A Zr_Hf center (14-fold site) in AlHf3Ru4 (space group R-3m) (1 in 12) was studied in PBEsol+DMFT, where its maximum long-time d-shell magnetic moment in the paramagnetic phase equals 0.050 μB and its largest instantaneous d-shell magnetic moment equals 1.442 μB.

V substituting for Ga in InGaS3 (space group P61) (1 in 6) was studied in PBEsol+DMFT, where its maximum long-time d-shell magnetic moment in the paramagnetic phase equals 2.001 μB and its largest instantaneous d-shell magnetic moment equals 2.326 μB.

The (110) surface of Rh2ZnGe (space group P4/mmm) (4.2 Å film) was studied in PBEsol+DMFT, where its maximum long-time d-shell magnetic moment in the paramagnetic phase equals 0.052 μB, its largest instantaneous d-shell magnetic moment equals 1.130 μB and its quasiparticle mass enhancement 1/Z equals 1.125.

A (10-10)-oriented surface of Al3CrGe2La3 (space group P-62m) (18.6 Å film) was studied in PBEsol+DMFT, where its maximum long-time d-shell magnetic moment in the paramagnetic phase equals 3.637 μB and its largest instantaneous d-shell magnetic moment equals 3.845 μB.